Simulation summary

Al3CuRh2W2 (P4mm, no. 99)
functional: HSE06 hybrid DFT
D(E) averaged from about 0.2 eV below to about 0.2 eV above E_F: 0.383 states/eV per atom

defect stannite zinc gallium selenide
functional: MACE-MPA-0 (machine-learned potential)
mean atomic volume: 25.2 Å³ per atom

SnRh5 (R32, no. 155)
functional: r2SCAN meta-GGA
D(E) averaged from about 0.2 eV below to about 0.2 eV above E_F: 1.559 states/eV per atom
Drude plasma energy ħω_p averaged over directions: 3.177 eV
ħω_p,ab: 3.111 eV
ω_p ∥ c: 3.304 eV
ρ_0λ averaged over transport directions: 11.18 10⁻¹⁶ Ω m²
ρ_0λ within the basal plane: 11.87 10⁻¹⁶ Ω m²

Mg2AgZn3 (R-3m)
functional: DFT (PBEsol)
D(E) averaged from about 0.2 eV below to about 0.2 eV above E_F: 0.270 states/eV per atom

Cu2CaSiO4 (I-42m, no. 121)
functional: r2SCAN meta-GGA
remark: doubtful
static ε_r: 15.1

SnZr4C2Se (P-6m2, no. 187)
functional: r2SCAN meta-GGA
D(E) averaged from about 0.2 eV below to about 0.2 eV above E_F: 0.349 states/eV per atom

orthorhombic zirconium molybdate, +1.6% biaxial strain in (001), no Poisson relaxation
functional: DFT (PBEsol)
static ε_r: 12.5

VSSe (P3m1), on the lattice of HfSSe
functional: rVV10
magnetic moment: 0.36 Bohr magnetons per atom